Calculated properties

Formula; System; Theory; Remark; Result
parallel bilayer of CdI2-type ZnCl2 on GaS in AbbA CaB stacking; bottom-up stacking notation, uppercase anions, strained into a commensurate 1×1 cell; HSE06-D3(BJ) on r²SCAN+rVV10 geometries; not checked against measurements; electrostatic potential jump from the vacuum below to the vacuum above 73.0 mV
antiparallel bilayer of GaSe-type InS on SnSe2 midway between AbC AccA and AbC BaaB stacking; bottom-up stacking notation, uppercase anions, strained into a commensurate 1×1 cell; HSE06-D3(BJ) on r²SCAN+rVV10 geometries; not checked against measurements; electrostatic potential jump from the vacuum below to the vacuum above -2.7 mV
pair of identically oriented GaSe monolayers stacked as AbbA BccB; ε_xx = ε_yy = +4%, atomic planes listed from the bottom, A/B/C for anions and a/b/c for cations; optB86b-vdW; not checked against measurements; "electrostatic potential jump from the vacuum below to the vacuum above -13.0 mV; in-plane rigid-layer mode frequency 14.7 cm^-1; out-of-plane rigid-layer mode frequency 25.8 cm^-1; site-averaged interlayer electrostatic potential difference φ_upper − φ_lower -15.1 mV"
bilayer of boron phosphide on MoSSe (S-Mo-Se from the bottom) midway between AbA Ba and AbA Cb stacking; bottom-up stacking notation, uppercase anions, strained into a commensurate 1×1 cell; HSE06-D3(BJ) on r²SCAN+rVV10 geometries; not checked against measurements; electrostatic potential jump from the vacuum below to the vacuum above 897.9 mV
AbC BcA stacking configuration of the parallel MgBr2-on-HfSe2 bilayer; bottom-up stacking notation, uppercase anions, strained into a commensurate 1×1 cell; HSE06-D3(BJ) on r²SCAN+rVV10 geometries; not checked against measurements; electrostatic potential jump from the vacuum below to the vacuum above 51.7 mV
bilayer of GaSe-type GaInSe2 (Se-In-Ga-Se from the bottom) on SnSe2 midway between AbC AbbA and AbC BccB stacking; bottom-up stacking notation, uppercase anions, strained into a commensurate 1×1 cell; optB86b-vdW; not checked against measurements; electrostatic potential jump from the vacuum below to the vacuum above 297.5 mV
SnSSe (Se-Sn-S from the bottom) on PtSe2 bilayer with both layers on AbC sites; bottom-up stacking notation, uppercase anions, strained into a commensurate 1×1 cell; optB86b-vdW; not checked against measurements; "electrostatic potential jump from the vacuum below to the vacuum above -203.7 mV; in-plane rigid-layer mode frequency 18.7 cm^-1; out-of-plane rigid-layer mode frequency 26.1 cm^-1"
bilayer of H-MoSTe (S-Mo-Te from the bottom) on H-MoSTe (Te-Mo-S from the bottom) in AbA BcB stacking; site letters run upward through the stack, cations lowercase and anions uppercase; HSE06-D3(BJ) on r²SCAN+rVV10 geometries; not checked against measurements; electrostatic potential jump from the vacuum below to the vacuum above -74.9 mV